Computed values

Crystal	Symmetry	Theory	Result
MoF5	C2/m	HSE06 hybrid DFT	sizes of the largest moments within atomic spheres (Mo) 0.49 μB
Li2MnHfO4	I-4m2	HSE06 hybrid DFT	sizes of the largest moments within atomic spheres (Mn) 4.16 μB
Na2Co(HPO3)2	P2_12_12_1	HSE06 hybrid DFT	sizes of the largest moments within atomic spheres (Co) 2.65 μB
MnSnO4	I-4m2	HSE06 hybrid DFT	sizes of the largest moments within atomic spheres (Mn) 2.69 μB
Fe2NbV3(PO4)6	P1	HSE06 hybrid DFT	sizes of the largest moments within atomic spheres (Fe) 3.52 μB; sizes of the largest moments within atomic spheres (V) 1.52 μB
C2H6MnO6S	Fddd	HSE06 hybrid DFT	sizes of the largest moments within atomic spheres (Mn) 4.30 μB
CdI2-type VI2	P-3m1	HSE06 hybrid DFT	sizes of the largest moments within atomic spheres (V) 2.70 μB
MgV3(SO4)6	P1	HSE06 hybrid DFT	sizes of the largest moments within atomic spheres (V) 1.56 μB
MgFeP2O7	P-1	HSE06 hybrid DFT	sizes of the largest moments within atomic spheres (Fe) 3.38 μB
Ca3Fe2(SeO3)6	R-3c	HSE06 hybrid DFT	sizes of the largest moments within atomic spheres (Fe) 4.09 μB
C14H8CuN4S2	C2/c	HSE06 hybrid DFT	sizes of the largest moments within atomic spheres (Cu) 0.75 μB
RbCr(CO3)2	R-3	HSE06 hybrid DFT	sizes of the largest moments within atomic spheres (Cr) 2.48 μB
LiNiIrO4	Imma	HSE06 hybrid DFT	sizes of the largest moments within atomic spheres (Ni) 1.60 μB; sizes of the largest moments within atomic spheres (Ir) 0.85 μB; sizes of the largest moments within atomic spheres (O) 0.16 μB
Sr2MnSn2O8	C2/m	HSE06 hybrid DFT	sizes of the largest moments within atomic spheres (Mn) 2.70 μB
PbCdMnF6	P-31c	HSE06 hybrid DFT	sizes of the largest moments within atomic spheres (Mn) 4.28 μB
Ba2FeV2O8(OH)	P21/m	HSE06 hybrid DFT	sizes of the largest moments within atomic spheres (Fe) 4.07 μB